## ordered Hg0.25Zn0.75Se in I-42m, (103) slab
r²SCAN+rVV10 results
surface energy: 0.62 J/m2

## ThNi2Zn9 in I41/amd
r²SCAN results
density: 8.80 g/cm³
energy above competing phases: -21 meV/atom
cohesive energy: 2.65 eV/atom
states at Fermi level: 0.40 per eV per atom

## BiCrO3 in Pnma, (100) slab
band alignment (HSE06, as a correction to r²SCAN+U+rVV10) results
remark: about 0.8 eV less on a face of like energy
barrier for holes from GaAs by HSE06 at the most stable face: 0.52 eV
limiting barrier from GaAs by HSE06: 0.52 eV

## ZnSnSb2 in I-42d, (111) surface
r²SCAN+rVV10 results
surface energy: 0.70 J/m2

## Cr8O21 in P-1
r²SCAN results
shear modulus: 17 GPa
Young's modulus: 44 GPa

## Y3AlO6 in Cmc21
G₀W₀@r²SCAN results
calculated excess of the least direct gap over the band gap by G0W0, before the exciton: 0.14 eV

## Cu8Ti15SbO40 in P1
HSE06 results
density: 4.83 g/cm³
energy above competing phases: 67 meV/atom

## V5GeSi2 in I4/mcm, (310) surface
GGA-PBEsol results
work function: 4.34 eV

## 2H-MoTe2 in P63/mmc
r²SCAN+rVV10 results
barrier to sliding: 3.79 meV/Å²
barrier to sliding, at the harder gap if there are two: 3.79 meV/Å²

## Co3Ru4 in R-3m, (0001) slab
r²SCAN results
remark: perhaps lowered by a distortion
surface energy: 2.61 J/m2

## Sr8Zr7RuO24 in P-1
r²SCAN0 results
remark: the magnetic order is undecided
net magnetic moment: 0.05 μB/atom

## Ba2SnTe3 in P-3m1
HSE06 results
calculated least direct gap: 1.95 eV

## KAlTe2 in I4/mcm, (110) slab
r²SCAN results
semilocal electron affinity: 1.30 eV
semilocal ionisation energy: 3.49 eV

## WO3 in Pm-3m, no spin
r²SCAN results
density: 7.04 g/cm³
cohesive energy: 6.39 eV/atom
measured: WO3 (P21/c): density 7.16 g/cm³ (crystalline, approximate), cohesive energy 2439.8 kJ/mol (standard enthalpy of atomisation at 298 K)

## Zr2Ni6Cu in C2/m, (111) surface, no spin
r²SCAN results
surface energy: 2.40 J/m2

## BaGaAlS4 in P4/nbm
HSE06 results
calculated band gap: 3.81 eV

## MgZnTeSe in R3m
the study of doping limits (r²SCAN+rVV10, against HSE06's band edges) results
n-type doping limit below the conduction-band bottom: 0.27 eV
p-type doping limit above the valence-band top: -0.37 eV

## β-Sr2SiO4 in P21/c
the study of doping limits (r²SCAN, against HSE06's band edges) results
n-type doping limit below the conduction-band bottom: 0.87 eV

## Ti5Rh6Al in Immm
r²SCAN results
remark: the magnetic order is undecided
largest atomic moment: 0.61 μB
magnetisation: 0.00 T
size of the spin polarisation at Fermi level: 0.00 %
lead of parallel spins over the best other order: -4 meV per magnetic atom

## FeSi2 in Cmce
GGA-PBEsol results
calculated band gap: 0.74 eV
measured: band gap 0.86 eV (β, quasidirect)

## TiCuAl2 in P4/mmm
RPA on RPBE's orbitals, for r²SCAN's lowest face results
surface energy by the RPA: 1.97 J/m²

## Mg2Mn3O7 in P-1, (010) slab
r²SCAN results
ionization energy: 5.05 eV

## La2TaN3 in C2/c
r²SCAN results
surface energy of the lowest termination of the easiest face at the N-rich limit: 0.75 J/m²
work function of the lowest termination of the easiest face at the N-rich limit: 2.37 eV

## NiRuGa2 in P4/mmm, (111) surface
RPBE results
remark: on (111), next to Ru
barrier to splitting adsorbed H2S in RPBE: 0.37 eV
transition-state energy for splitting H2S in RPBE: -0.091 eV

## BaGa2Se4 in Cccm
r²SCAN+U, at the ground state's structure results
estimated depth of Ce³⁺'s 5d level below the conduction band: 0.40 eV

## Ti2WGa in P4/mmm, (001) slab
r²SCAN results
surface energy: 1.94 J/m2

## Mn2FeGe3 in P3
r²SCAN results
bulk modulus: 85 GPa

## Zr5Ge3 in P63/mcm
r²SCAN results
volume: 19.9 Å³/atom

## Yb3Ge5 in P-62m
r²SCAN results
net magnetic moment: 0.00 μB/atom

## BeGeAs2 in I-42d
r²SCAN+rVV10 results
binding energy of a hydrogen-like donor: 30.0 meV
orbital radius of a hydrogen-like donor: 19.7 Å
static permittivity that screens a point charge: 12.1

## UWO5 in P2221
HSE06 results
calculated band gap: 0.32 eV

## InMo3Te3 in P63/m
r²SCAN+rVV10 results
bulk modulus: 43 GPa